Simulation summary

| Compound | Space group | System | Theory | Remark | Result |
|---|---|---|---|---|---|
| clean α-Al2O3(0001) slab | - | Cl atom (bonded to Hf, and to Al of the surface; Cl-Hf 2.56 Å, Cl-surface Al 2.29 Å) of intact adsorbed HfCl4, coverage 0.73 per nm² | r2SCAN on r2SCAN+rVV10 geometries | at best metastable, as a reacted form is lower | Bader atomic charge q(Cl) in the electronic ground state -0.73 e; Bader charge on core-ionised Cl, counting the hole's positive charge 0.02 e; screening electrons gained by the adsorbate with the core hole (Bader count, which overstates charge transfer) 0.20 |
| non-crystalline In–Ga–Zn oxide with [In]:[Ga]:[Zn] = 4:1:1 | - | O atom (bonded to 2 In, 1 Ga and 1 Zn; 3.50 Å from the defect) at interstitial H (charge -1; as a hydroxyl; nearest metals In at 2.3 Å, Zn at 2.4 Å, In at 2.6 Å, In at 2.7 Å and In at 3.4 Å) | LAK on r2SCAN geometries | such values missed their lab check; a learned potential made the glass; it may ionize in a larger cell; metals trap two of the electrons, and in HSE06 such forms are almost never as stable as charge +1; includes a lasting rearrangement of the glass | ¹⁷O NMR quadrupolar coupling parameter C_Q -2.75 MHz |
| indium gallium zinc oxide (ZnInGaO4) | #160 | nitrogen replacing oxygen (N_O), ordered model, (3 Ga + 1 Zn)-coordinated O site, charge -1, no free-carrier scattering, 1e20 defects/cm³, 300 K, relaxation-time approximation | r2SCAN + T-matrix and Boltzmann transport | this method missed its lab check on dopants that give free carriers; the defect's scattering is probably a little low; the real, disordered material conducts heat much less well | phonon frequency at 50% cumulative lattice thermal conductivity 1.7 THz; MFP below which phonons contribute 50% of the lattice thermal conductivity 180 nm |
| beta-gallium oxide | #12 | carbon replacing oxygen neighboring an oxygen vacancy (C_O–V_O), in its lowest form at each charge | r²SCAN | its two charges lie on unlike sites or axes; not checked against measurements | charge-state transition level (0/2−) referenced to the VBM 2.80 eV; d(E_T − E_V)/dp, 0/-2 level -4 meV/GPa; pressure coefficient of the energy separation from the (0/-2) level up to the CBM 49 meV/GPa |
| missing In atom near the interface of amorphous HfO2 with amorphous In3GaZn2O8 | - | 3.2 Å into the amorphous In3GaZn2O8 from interface 1 | HISS | one site in one model; the glass itself may hold the carrier; includes a wider rearrangement of the stack; a broken-symmetry spin state; the same calculation in HSE06 missed its lab check | +2/+1 CTL referenced to the VBM of amorphous In3GaZn2O8 0.46 eV |
| bare Ge(001)-(2×1) surface, biaxial strain +1.5% | - | reaction Ge2H6(g) → GeH3* + GeH3* (dissociative adsorption; the two halves go to the two atoms of one dimer) at whichever two nearby dimer atoms give the lowest path (bare Ge and bare Ge), 2.64 nm² cell | r2SCAN+rVV10 | - | zero-point correction to E_a from the adsorbed state -0.01 eV; ΔE_ZPE of the TS with respect to the separated reactants 0.00 eV; zero-point vibrational energy (ZPVE) correction to the adsorption energy of the reactant before it reacts 0.00 eV; ZPE correction to the reaction energy, separated reactants → product 0.02 eV |
| SiH3-covered Mo(110) | - | 1.12 nm² cell | rev-vdW-DF2 | - | surface work function at 0.9 adsorbates/nm² 4.77 eV; average net Bader charge on each adsorbate at 0.9 nm^-2 -0.50 e; surface work function at 1.8 adsorbates/nm² 4.68 eV; average net Bader charge on each adsorbate at 1.8 nm^-2 -0.46 e; surface work function at 2.7 adsorbates/nm² 4.66 eV; average net Bader charge on each adsorbate at 2.7 nm^-2 -0.46 e |
| NbRh3 | #194 | r2SCAN structure | r2SCAN with spin–orbit coupling + Boltzmann transport with a constant mean free path | not checked against measurements | transverse orbital magnetoresistance Δρ/ρ at Bλ = 100 T nm (averaged over three axes) 1.9 %; transverse orbital magnetoresistance Δρ/ρ at Bλ = 1000 T nm (averaged over three axes) 33 %; longitudinal orbital magnetoresistance Δρ/ρ at Bℓ = 100 T nm, averaged over three axes 0.35 %; longitudinal orbital magnetoresistance Δρ/ρ at Bℓ = 1000 T nm, averaged over three axes 5.1 % |
| Cl-terminated Si(111) (one Cl per top Si atom) with 6.9 Cl per nm² additionally adsorbed | - | reaction HCl(g) → Cl(surface) + 1/2 H2(g), 1.15 nm² cell | rev-vdW-DF2//r2SCAN+rVV10 | r2SCAN+rVV10 missed its lab check on metals; a rebuilt layer, which a real surface needn't reach | mean ΔE_rxn from zero up to this coverage -0.29 eV |
| splitting of adsorbed SiBr2Cl2 into adsorbed SiBr2Cl and one chlorine adatom on the silicon-terminated (210) face of TiSi (axis lengths b < c < a) | - | - | rev-vdW-DF2 | not checked against measurements | reaction energy for separately adsorbed reactants and products -1.88 eV |
| cubic perovskite strontium titanate | - | chromium at an interstitial site (Cr_i) | r²SCAN | - | Bader charge of the Cr atom in charge state +6 2.09 e; Bader charge of the Cr atom in charge state +5 1.98 e; Bader charge of the Cr atom in charge state +4 1.84 e; Bader charge of the Cr atom in charge state +3 1.66 e; Bader charge of the Cr atom in charge state +2 1.35 e |
| gas-phase reaction Ag(guan) → Ag + guan | - | guan: N,N'-diisopropyl-2-dimethylamidoguanidinato | ωB97M-V//PBE0-D3(BJ) | not checked against measurements | bond dissociation enthalpy, ΔH_298 201.3 kJ mol⁻¹; free energy change ΔG for the reaction at 298 K, 1 bar 162 kJ mol⁻¹; free energy change ΔG for the reaction at 500 K, 1 bar 134 kJ mol⁻¹; free energy change ΔG for the reaction at 700 K, 1 bar 106 kJ mol⁻¹ |